When BaPt2As [I-42d] is calculated with r²SCAN, the formation energy from the elements is -0.91 eV per atom.
We ran HSE06 on W on the Ta site in tetragonal Ni6 Ta1 Zn1 [P4/mmm, no. 123] (sublattice concentration 1/4) and found that its DOS near EF (about ±0.4 eV) is 0.446 states/eV per atom.
When a neutral missing Sn atom (site 2 of 3) in tetragonal La2 Mg1 Sn8 [P4/mmm, no. 123] (supercell size: 33 atoms, reference: pure elements) is calculated with PET-OMAD-S (machine-learned potential), the ΔEf is 0.57 eV.
When a neutral interstitial H atom in trigonal Mg1 Se1 Te2 Zn2 [P3m1, no. 156] (24-atom supercell) is calculated with r²SCAN, the max. displacement of host atoms is 0.651 Å.
When the (110) surface of VRu2Ga [Fm-3m] (8.4 Å film) is calculated with r²SCAN+SOC, the E_surf is 2.62 J m⁻².
When Zr3Nb2N5 [C2/m] is calculated with r²SCAN, the unit-cell edge length a is 10.68 Å, the lattice parameter b is 3.193 Å, the unit-cell parameter c is 7.769 Å, the density is 7.612 g/cc, the average nearest-neighbor distance is 2.225 Å and the interaxial angle β in the conventional cell is 119.2 °.
We ran r²SCAN+rVV10 on orthorhombic Cu7 Pt5 [Cmmm, no. 65] and found that its DOS near EF (about ±0.4 eV) is 0.599 states/eV per atom.
When Pb on the Sb site (11-fold site) in rhombohedral Ru3 Sb2 Ti2 [R3m, no. 160] (sublattice concentration 1/14) is calculated with PET-OMAD-S+D3(BJ) (machine-learned potential), the ΔE_sub is 1.33 eV.